Calculated properties

PBEsol predicts that tetragonal ZnLi3Rh8Ge4 (I4/mmm) has an average volume per atom of 12.9 Å3/atom. r2SCAN gives rhombohedral WTa3B3 (R3m) (at 12 GPa) a density of states within about 0.2 eV of the Fermi energy of 0.381 states/eV per atom.